Computed values

At the HSE06 level, a defect pair of a substitutional aluminum impurity at the silicon site and a substitutional boron impurity at the silicon site (Al_Si–B_Si) in β-silicon nitride (most stable configuration of each charge state) (remark: the supercell may bias an open shell's anisotropy; not checked against measurements) shows a change in formation energy at a hydrostatic volume change of -1.5% (charge -1, Fermi level at the valence band top) of -56 meV, a change in formation energy at a hydrostatic volume change of +1.5% (charge -1, Fermi level at the valence band top) of 48 meV, a change in formation energy at -2% biaxial strain in the (001) plane (charge -1, Fermi level at the valence band top) of -101 meV, a change in formation energy at +2% biaxial strain in the (001) plane (charge -1, Fermi level at the valence band top) of 0 meV, a change in formation energy at -1% strain under uniaxial stress along [100] in the most favourable orientation (charge -1, Fermi level at the valence band top) of -36 meV and a change in formation energy at +1% strain under uniaxial stress along [100] in the most favourable orientation (charge -1, Fermi level at the valence band top) of -14 meV.